Calculated properties

Q: What does isotropic Eliashberg theory in PBEsol give for HfCuSiAs (P4/nmm, tetragonal)?
A: The superconducting temperature by isotropic Eliashberg theory is 0.0 K.

Task: estimate the HSE06 result for BePdS₂ (P4̄m2, tetragonal).
Answer: calculated least direct gap 1.92 eV

Task: estimate the r2SCAN result for half-Heusler YNiSb.
Answer: formation energy -0.99 eV/atom

Task: estimate the HSE06, on the structure from r²SCAN+rVV10, of the electrons alone, at long wavelengths result for lithium hexafluorophosphate (R3̄, rhombohedral).
Answer: refractive index in HSE06 1.298 and birefringence in HSE06 0.009

Experiment gives ZnSiAs2 (I-42d) a density of 4.7 g/cm³ (chalcopyrite).
Task: estimate the r2SCAN result for chalcopyrite zinc silicon arsenide.
Answer: density 4.71 g/cm³, energy above competing phases -107 meV/atom and cohesive energy 3.24 eV/atom

Task: estimate the PBEsol result for AcAgSb₂ (I4/mmm, tetragonal).
Answer: density 8.78 g/cm³ and states at Fermi level 0.27 per eV per atom

Task: estimate the PBEsol with the coupling to phonons result for Ba5Ga (P4/mmm).
Answer: Sommerfeld coefficient γ 64.37 mJ/(mol K²)

Q: What does r2SCAN give for palladium(II) bromide (C2/c, monoclinic) (temperature: 600, doping: 21)?
A: The conductivity mass with 10²¹ electrons per cm³ at 600 K is 1.03 mₑ, the complexity factor with 10²¹ electrons per cm³ at 600 K is 2.7, the peak power factor with electrons at 600 K for 10 fs along the best axis is 62.6 μW/(cm K²), the conductivity mass with 10²¹ holes per cm³ at 600 K is 3.51 mₑ, the complexity factor with 10²¹ holes per cm³ at 600 K is 0.9 and the peak power factor with holes at 600 K for 10 fs along the best axis is 34.4 μW/(cm K²).

Q: What does r²SCAN+rVV10 give for P₂Se₂S (C2, monoclinic)?
A: The volume is 25.3 Å³/atom.

Task: estimate the r2SCAN result for YbIr2Si2 (I4/mmm).
Answer: volume 16.3 Å³/atom

Task: estimate the r2SCAN result for V₃BN (Cmcm, orthorhombic).
Answer: resistivity at 300 K 31.2 μΩ cm

Task: estimate the HSE06 result for phosgenite (lead chlorocarbonate).
Answer: calculated least direct gap 4.31 eV

Q: What does r2SCAN give for LaRhP (P63/mmc)?
A: The volume is 20.6 Å³/atom.

Q: What does r²SCAN+rVV10 give for Ru₂CuSb (Fm3̄m, cubic)?
A: The magnetic moment is 0.00 μB/atom.

Q: What does HSE06 give for K₂TlCl₃ (Cmmm, orthorhombic)?
A: The calculated band gap is 3.84 eV.

Task: estimate the r²SCAN+rVV10, from the optical spectrum result for Y₂SbO₂ (I4/mmm, tetragonal).
Answer: plasma energy of the free electrons 4.80 eV

Q: What does anisotropic Eliashberg theory in r²SCAN give for LiSn₂Se₃ (Cmcm, orthorhombic)?
A: The superconducting temperature by anisotropic Eliashberg theory in r2SCAN is 8.3 K.

Q: What does r2SCAN give for La₃TlN (Pm3̄m, cubic)?
A: The density is 7.80 g/cm³, the energy above competing phases is -108 meV/atom, the cohesive energy is 4.72 eV/atom and the states at Fermi level is 0.44 per eV per atom.

Q: What does r2SCAN give for BaMg₂Ge₂O₇ (C2/c, monoclinic) (no spin)?
A: The density is 4.37 g/cm³ and the cohesive energy is 5.27 eV/atom.

Task: estimate the r²SCAN+rVV10 result for BeWN₂ (R3m, rhombohedral).
Answer: formation energy -0.97 eV/atom

Q: What does r²SCAN, of the electrons alone, at long wavelengths give for Sc₂WO₆ (P2₁2₁2₁, orthorhombic)?
A: The refractive index is 2.207 and the birefringence is 0.094.

Task: estimate the r2SCAN result for Rb₃BrF₂ (Immm, orthorhombic).
Answer: formation energy -2.56 eV/atom

Q: What does PBEsol, quasi-harmonic to first order give for Li2BiSe2Br (R3m)?
A: The mean linear thermal expansion from 300 to 1000 K by PBEsol is 19.1 10⁻⁶/K, the mean linear thermal expansion at 300 K by PBEsol is 17.7 10⁻⁶/K, the mean Grüneisen parameter at 300 K by PBEsol is 1.01 and the thermal pressure coefficient at 300 K by PBEsol is 1.53 MPa/K.

Task: estimate the r2SCAN result for LaAl (Pm3̄m, cubic).
Answer: magnetic moment 0.00 μB/atom